According to HSE06, a Hf atom (bonded to 8 O at 2.05 to 2.49 Å; 5.9 Å into the amorphous HfO2 from the interface) in a stack of amorphous HfO2 on an amorphous InGaZn4O7 substrate (remark: one small model of the interface) has a hafnium partial atomic charge (IAO scheme, ground state) of 1.53 e.

According to HSE06, a Hf atom (bonded to 6 O at 2.01 to 2.30 Å; 6.1 Å into the amorphous HfO2 from the interface) in a stack of a-HfO2/a-SiO2 stack (model 2) (remark: one small model of the interface) has a hafnium partial atomic charge (IAO scheme, ground state) of 1.57 e.

At the HSE06 level, a Hf atom (bonded to 5 O at 2.02 to 2.46 Å and 1 Hf at 3.43 Å; 1.7 Å from the defect's centre; 4.4 Å into the amorphous HfO2 from the interface) at an O vacancy (charge 0; 3.1 Å into the amorphous HfO2 from the interface) in a stack of amorphous HfO2 on an amorphous Al2O3 substrate (remark: one small model of the interface) shows a hafnium partial atomic charge (IAO scheme, ground state) of 1.20 e.

According to HSE06, a Hf atom (bonded to 5 O at 1.89 to 2.23 Å; 1.4 Å into the amorphous HfO2 from the interface) in a stack of HfO2 on (110)-oriented GaAs (remark: one small model of the interface) has a hafnium partial atomic charge (IAO scheme, ground state) of 1.54 e.

According to HSE06 on HSE06+D3(BJ) geometries, a Hf atom (bonded to 7 O at 1.99 to 2.26 Å; 2.2 Å into the amorphous HfO2 from the interface) in a stack of single-layer WSe2 with an amorphous HfO2 overlayer (remark: one small model of the interface) has a hafnium partial atomic charge (IAO scheme, ground state) of 1.57 e.

At the HSE06 level, a Hf atom (bonded to 6 O at 2.06 to 2.59 Å and 1 Si at 2.68 Å; 1.7 Å from the defect's centre; 1.2 Å into the orthorhombic Hf0.5Zr0.5O2 from the interface) at an O vacancy (charge -2; 0.3 Å into the orthorhombic Hf0.5Zr0.5O2 from the interface) in a stack of o-phase Hf0.5Zr0.5O2(100) on an amorphous SiO2 layer (remark: one small model of the interface; the alloy is an ordered stand-in) shows a hafnium partial atomic charge (IAO scheme, ground state) of 1.12 e.

At the HSE06 level, a Hf atom (bonded to 7 O at 2.00 to 2.56 Å; 2.0 Å into the amorphous Hf0.5Zr0.5O2 from the SiO2/Hf0.5Zr0.5O2 interface nearest the channel's lower face) in a stack of Hf0.5Zr0.5O2/SiO2/Si(001) (remark: one small model of the interface) shows a hafnium partial atomic charge (IAO scheme, ground state) of 1.54 e.

According to HSE06, a Hf atom (bonded to 7 O at 2.03 to 2.51 Å; 4.1 Å into the amorphous HfO2 from the SiO2/HfO2 interface nearest the channel's upper face) in a stack of HfO2/SiO2/Si(110) (remark: one small model of the interface) has a hafnium partial atomic charge (IAO scheme, ground state) of 1.57 e.